formula; system; theory; remark; result
Rh(acac)3* → Rh(acac)2* + acac* on B-precovered Rh(111) (23.5 B/nm²); 1.57 nm² cell, acac: acetylacetonate; rev-vdW-DF2; "this method missed its lab check on clean surfaces' barriers; the layer has a lower arrangement that the search missed; the surface itself rearranges; the search may have missed a lower arrangement of the layer; DFT didn't follow the whole path; it binds differently on the clean surface; the clean surface's value is doubtful"; difference in gas-referenced transition-state energy between the covered and clean surfaces (covered − clean) 0.99 eV
amorphous SiOCN with 11% H (modelled as Si40O40N18C10H14); reaction Si-C + CH3OH → Si-OCH3 + H-C of one molecule with one Si-C bond, at one 1.84 Å bond picked as typical, with the attacked Si bonded to 1 O and 3 C, and the leaving C to 2 H and 2 Si at angles of 105°, 109° and 114° to the bond; r²SCAN+rVV10; "this method missed its lab check on reaction energies; the glass is a bond-switching model"; energy of reaction from the separated gas molecule and glass, negative when energetically favored 0.58 eV
anatase TiO2; pair made of a F dopant on an O site and a N dopant on an O site, charge +1, spin 1/2, about Cs symmetry, nucleus: O with 3 Ti at 1.91 to 2.00 Å, 2.75 Å from the atom with the most spin, mean of 2 alike; hybrid DFT (HSE06); this charge is never the stable one; p-projected spin magnetization within the atom's PAW sphere 0.029 electrons
a-HfO2 with F coverage of 6.7 nm⁻²; "C atom (bonded to 3 H and Ga; C-Ga 1.99 Å) of intact adsorbed GaMe3, surface coverage 0.84 nm⁻²"; PBEsol ΔSCF on r²SCAN+rVV10 geometries; "its lab check passed, but had no case like this; one small patch, and a learned potential made the glass; the surface is metastable, as it has a lower form"; C 1s core ionization energy (relative to the vacuum level of the surface with no adsorbate, calibrated using one experimental peak) 289.20 eV
clean Mo(110) surface; "band of the antisymmetric deformation of CH3 bonded to three Mo (the higher in wavenumber of 2 such; one mode per cell) at the reacting site after the step AlMe2(OiPr) → AlMe(OiPr)* + Me*, supercell cross-section 1.1 nm²"; r²SCAN+rVV10; "not checked against measurements; the product may have lower forms"; surface-normal component of the infrared intensity per cell 0.0 km/mol
H2* → 2 H* on dmbd-precovered Ru(10-15) (1.8 dmbd nm⁻²); 1.69 nm² cell, dmbd: 2,3-dimethylbutadiene; harmonic transition-state theory on RPBE//rev-vdW-DF2; "an adsorbed state may be short-lived; it may split as it lands; no saddle was found on the path"; "base-10 logarithm of the forward reaction rate constant in s⁻¹ at 200 °C 13.0; base-10 logarithm of the forward reaction rate constant in s⁻¹ at 300 °C 13.1; base-10 logarithm of the forward reaction rate constant in s⁻¹ at 400 °C 13.1"
the reaction CH2CHCHC* → CHCHCHC* + H* on Al/Cu-terminated η2-CuAl(001) (axes b < c < a); -; optB88-vdW//rev-vdW-DF2; the same calculation in rev-vdW-DF2 missed its lab check; energy barrier for the surface reaction from the adsorbed initial state 0.97 eV
aqueous oxidation of the Ge-Ge bond of Ge(OH)2-Ge on an edge of a ten-atom cage cut from germanium and capped with H, as on a (100) face (a cluster model of germanium) by HO2⁻; stepwise oxidation mechanism, 3 additional explicit waters, etchant concentration 1 mol/L; ωB97M-V/SMD//B3LYP-D4; "this method missed its lab check; ωB97M-V's barriers for Ge and SiGe are far above those from measured etch rates"; "Gibbs free energy of activation ΔG‡ at 25 °C for the greatest climb from the reactants or any previously reached minimum 67.4 kJ mol⁻¹; log₁₀(k_TST/s⁻¹) per bond (25 °C, [etchant] = 1 M) 1.0; per-bond log_10(k_TST/L mol⁻¹ s⁻¹) at 25 °C in the dilute limit 1.0"